Calculated properties

Formula & Symmetry & Case & Method & Calculated energy band gap [eV] & measured \\
\hline
CdSnO$_{3}$ (cadmium metastannate) & R3c & (11-20) facet, thickness t = 8.3 Å & r²SCAN+D3(BJ)-ATM & 1.30 & bulk CdSnO3 (perovskite): band gap 3.0 eV \\
MoRu4Al3 & I4/mmm & (100) surface, 6.4 Å film & HISS & 0.00 & - \\
Ti3Nb2Al2 & R-3m & - & r2SCAN & 0.00 & - \\
Ca$_{4}$Al$_{2}$N (calcium aluminum nitride) & I4$_{1}$/amd & (1 1 0) facet, thickness t = 5.1 Å & PBEsol & 0.00 & - \\
BaNi$_{3}$P$_{2}$ (barium nickel phosphide) & C2/m & (1 0 0) facet, thickness t = 19.8 Å & r2SCAN & 0.00 & - \\
V-W compound V$_{4}$W$_{3}$ & C2/m & - & WC & 0.00 & - \\
Ti-Rh compound TiRh$_{8}$ & - & thin film exposing the (110) face, ~11 Å thick ({100} of the parent cubic lattice), outermost Rh replaced by Pt & vdW-DF2 & 0.00 & - \\
CoRh2Se3S & R-3m & - & HSE03 & 0.00 & - \\
Ti-Zn-Al-Ga compound Ti$_{4}$Zn$_{2}$AlGa$_{5}$ & Cm & - & HSE06 & 0.00 & - \\
Hf$_{2}$ZrSnSe$_{8}$ (hafnium zirconium tin selenide) & C2/m & - & HSE06 & 0.00 & - \\
Sr-Pd-Ag compound Sr$_{2}$PdAg & Fm-3m & (1 1 0) facet, thickness t = 7.9 Å & HISS & 0.00 & - \\
ReWCr10 & P-1 & - & HSE06 & 0.00 & - \\
ordered Si$_{0.5}$Ge$_{0.5}$ & P4$_{1}$22 & - & r2SCAN & 0.63 & Si0.5Ge0.5 (alloy, amorphous): optical gap 1.43 eV (film, hydrogenated a-Si,Ge:H, about 50 at.% Ge, magnetron sputtered, Tauc plot) \\
PdCu2 & I4/mmm & (001) surface, 17.8 Å film & HSE06 & 0.00 & - \\
Co-Cu-Al compound CoCu$_{6}$Al & R-3m & (11-20) facet, thickness t = 4.0 Å & PBEsol+DMFT & 0.00 & - \\
RbNaS (rubidium sodium sulfide) & P4/nmm & (1 0 0) facet, thickness t = 7.0 Å & HSE06 & 2.50 & - \\
PtAgO$_{2}$ (platinum silver oxide) & C2/m & (1 1 0) facet, thickness t = 8.8 Å & PBEsol & 0.00 & - \\
HfZrCo$_{2}$Ni$_{2}$In$_{2}$ & P-4m2 & - & HSE06 & 0.00 & - \\
Ca2AgN & Cmcm & (001) surface, 4.9 Å film & HSE12+SOC & 0.00 & - \\
Pd-Au-Bi compound Pd$_{5}$Au$_{4}$Bi & P4/mmm & (1 1 0) facet, thickness t = 4.7 Å & HSE06 & 0.00 & - \\
Y6C2NTe3 & C2/m & - & PBEsol & 0.00 & - \\
Ta$_{3}$NbNi$_{2}$Si$_{4}$ (tantalum niobium nickel silicide) & Cm & - & BEEF-vdW & 0.00 & - \\
LaScSe2 & - & (11-20) film, about 12 Å thick (on the ordered crystal's own axes), with Lu for the outermost La & HSE06 & 0.00 & - \\
YFBr$_{2}$ & Immm & - & rVV10 & 3.30 & - \\